Simulation summary

hexagonal La2SSe2 (space group P-6m2) by PBE → elastic tensor component C13 12.44 GPa, elastic tensor component C33 109.2 GPa, elastic tensor component C44 5.72 GPa
rhombohedral ZnSiN2 (space group R3m) by PBEsol → elastic tensor component C13 97.81 GPa, elastic tensor component C33 372.7 GPa, elastic tensor component C44 76.85 GPa
rhombohedral ordered Sn0.5Si0.5C (space group R3m) by PBE → elastic tensor component C13 58.41 GPa, elastic tensor component C33 383.7 GPa, elastic tensor component C44 98.53 GPa
TiTaRu2 (space group P4/mmm) by PBEsol → elastic tensor component C13 220.7 GPa, elastic tensor component C33 325.4 GPa, elastic tensor component C44 94.82 GPa
hexagonal TiSi2C3 (space group P6_3mc) by PBE → elastic tensor component C13 84.36 GPa, elastic tensor component C33 406.9 GPa, elastic tensor component C44 44.87 GPa, Poisson's ratio (Voigt–Reuss–Hill average) 0.295
rhombohedral ordered Sn0.25Si0.75C (space group R3m) by PBE → elastic tensor component C13 56.67 GPa, elastic tensor component C33 455.1 GPa, elastic tensor component C44 121.2 GPa, Poisson's ratio (Voigt–Reuss–Hill average) 0.189, Vickers hardness (empirical model) 21.55 GPa, longitudinal sound velocity vl (polycrystalline) 9.217 km s⁻¹
rhombohedral InAl4P3As2 (space group R3m) by PBE → elastic tensor component C13 36.30 GPa, elastic tensor component C33 142.5 GPa, elastic tensor component C44 35.61 GPa, Poisson's ratio (Voigt–Reuss–Hill average) 0.261, Vickers hardness (empirical model) 6.103 GPa, longitudinal sound velocity vl (polycrystalline) 6.096 km s⁻¹
trigonal Mg2CdZn3O6 (space group P3m1) by r2SCAN → elastic tensor component C13 107.5 GPa, elastic tensor component C33 319.3 GPa, elastic tensor component C44 68.33 GPa
trigonal Ga2AlPAs2 (space group P3m1) by PBE → elastic tensor component C13 31.23 GPa, elastic tensor component C33 142.0 GPa, elastic tensor component C44 38.22 GPa
Mg2HgZnTe4 (space group R3m) by PBE → elastic tensor component C13 23.04 GPa, elastic tensor component C33 63.71 GPa, elastic tensor component C44 12.05 GPa
trigonal ordered Mg0.5Zn0.5Se (space group P3m1) by PBEsol → elastic tensor component C13 36.99 GPa, elastic tensor component C33 97.44 GPa, elastic tensor component C44 15.46 GPa
trigonal MgHgZn2S4 (space group P3m1) by PBEsol → elastic tensor component C13 46.44 GPa, elastic tensor component C33 124.9 GPa, elastic tensor component C44 17.31 GPa, Poisson's ratio (Voigt–Reuss–Hill average) 0.352, longitudinal sound velocity vl (polycrystalline) 4.530 km s⁻¹, transverse wave speed cT in a polycrystalline solid 2.166 km s⁻¹
tetragonal Ti2MnCo (space group P4/mmm) by PBEsol → elastic tensor component C13 112.0 GPa, elastic tensor component C33 366.1 GPa, elastic tensor component C44 61.33 GPa, Poisson's ratio (Voigt–Reuss–Hill average) 0.319, longitudinal sound velocity vl (polycrystalline) 6.678 km s⁻¹, transverse wave speed cT in a polycrystalline solid 3.443 km s⁻¹
MgInAlO4 (space group R3m) by PBEsol → elastic tensor component C13 115.3 GPa, elastic tensor component C33 268.0 GPa, elastic tensor component C44 70.02 GPa, Poisson's ratio (Voigt–Reuss–Hill average) 0.323, longitudinal sound velocity vl (polycrystalline) 7.260 km s⁻¹, transverse wave speed cT in a polycrystalline solid 3.713 km s⁻¹
hexagonal AgCuAl2 (space group P-6m2) by PBEsol → elastic tensor component C13 78.08 GPa, elastic tensor component C33 215.2 GPa, elastic tensor component C44 38.39 GPa, Poisson's ratio (Voigt–Reuss–Hill average) 0.336, longitudinal sound velocity vl (polycrystalline) 5.191 km s⁻¹, transverse wave speed cT in a polycrystalline solid 2.580 km s⁻¹
trigonal InGaAlP3 (space group P3m1) by PBE → elastic tensor component C13 36.27 GPa, elastic tensor component C33 148.3 GPa, elastic tensor component C44 36.70 GPa
tetragonal YSc2InN4 (space group I-4m2) by PBEsol → elastic tensor component C13 114.5 GPa, elastic tensor component C33 348.9 GPa, elastic tensor component C44 134.8 GPa
InGaSe2 (space group P-3m1) by PBE+D3(BJ) → elastic tensor component C13 10.96 GPa, elastic tensor component C33 36.23 GPa, elastic tensor component C44 8.96 GPa, Poisson's ratio (Voigt–Reuss–Hill average) 0.261
Mg2SnSiN4 (space group I-4) by PBEsol → elastic tensor component C13 131.2 GPa, elastic tensor component C33 185.5 GPa, elastic tensor component C44 124.3 GPa, Poisson's ratio (Voigt–Reuss–Hill average) 0.284, longitudinal sound velocity vl (polycrystalline) 7.712 km s⁻¹, transverse wave speed cT in a polycrystalline solid 4.233 km s⁻¹
tetragonal RuCoGaAl (space group P4mm) by PBE → elastic tensor component C13 140.1 GPa, elastic tensor component C33 301.1 GPa, elastic tensor component C44 114.7 GPa, Poisson's ratio (Voigt–Reuss–Hill average) 0.276, longitudinal sound velocity vl (polycrystalline) 6.213 km s⁻¹, transverse wave speed cT in a polycrystalline solid 3.456 km s⁻¹
trigonal Cu2InGaO4 (space group P-3m1) by PBE → elastic tensor component C13 95.54 GPa, elastic tensor component C33 368.8 GPa, elastic tensor component C44 23.65 GPa
Cd4Hg2Se5S (space group P3m1) by PBEsol (remark: doubtful) → elastic tensor component C13 37.98 GPa, elastic tensor component C33 83.50 GPa, elastic tensor component C44 13.14 GPa
trigonal Sr3Ti2RuO9 (space group P-3m1) by PBEsol → elastic tensor component C13 125.0 GPa, elastic tensor component C33 319.0 GPa, elastic tensor component C44 114.7 GPa, maximum local spin moment 1.014 Bohr magnetons, Poisson's ratio (Voigt–Reuss–Hill average) 0.263, longitudinal sound velocity vl (polycrystalline) 7.656 km s⁻¹
tetragonal ordered Cd0.4Zn0.6Te (space group I-4m2) by PBEsol → elastic tensor component C13 38.54 GPa, elastic tensor component C33 64.06 GPa, elastic tensor component C44 25.43 GPa
ScInGa2O6 (space group P-3m1) by PBEsol → elastic tensor component C13 142.1 GPa, elastic tensor component C33 278.3 GPa, elastic tensor component C44 99.07 GPa
trigonal ordered InP0.5Sb0.5 (space group P3m1) by PBE (remark: doubtful) → elastic tensor component C13 23.49 GPa, elastic tensor component C33 92.84 GPa, elastic tensor component C44 18.47 GPa
trigonal InGa3Al2N6 (space group P3m1) by LDA → elastic tensor component C13 101.0 GPa, elastic tensor component C33 377.6 GPa, elastic tensor component C44 83.48 GPa, Poisson's ratio (Voigt–Reuss–Hill average) 0.274, Vickers hardness (empirical model) 15.06 GPa
rhombohedral ScZnInO4 (space group R3m) by PBEsol → elastic tensor component C13 95.67 GPa, elastic tensor component C33 227.2 GPa, elastic tensor component C44 50.61 GPa
rhombohedral MgCdSn2O6 (space group R3) by PBEsol → elastic tensor component C13 84.44 GPa, elastic tensor component C33 186.6 GPa, elastic tensor component C44 48.89 GPa
tetragonal HfPdBi (space group I4mm) by PBE → elastic tensor component C13 67.89 GPa, elastic tensor component C33 94.08 GPa, elastic tensor component C44 24.81 GPa, Poisson's ratio (Voigt–Reuss–Hill average) 0.366, longitudinal sound velocity vl (polycrystalline) 3.106 km s⁻¹, transverse wave speed cT in a polycrystalline solid 1.426 km s⁻¹
tetragonal WAlBi (space group I4mm) by PBE → elastic tensor component C13 76.15 GPa, elastic tensor component C33 162.0 GPa, elastic tensor component C44 99.87 GPa, Poisson's ratio (Voigt–Reuss–Hill average) 0.219, longitudinal sound velocity vl (polycrystalline) 4.358 km s⁻¹, transverse wave speed cT in a polycrystalline solid 2.614 km s⁻¹
SnSi4C5 (space group P3m1) by PBE → elastic tensor component C13 54.64 GPa, elastic tensor component C33 471.3 GPa, elastic tensor component C44 123.4 GPa